First-principles data

At the r²SCAN level, MgYAl₄ (No. 164) shows a near-Fermi-level density of states (DOS, window half-width ≈ 0.4 eV) of 0.424 states/eV per atom.